Computed values

compound, symmetry, method, result
Sc₂CuGa, "Fm-3m, #225", r2SCAN, density 5.18 g/cm³; energy above competing phases -2 meV/atom; cohesive energy 4.19 eV/atom; states at Fermi level 0.53 per eV per atom
TlAgTe, Pnma, PBEsol, density 9.08 g/cm³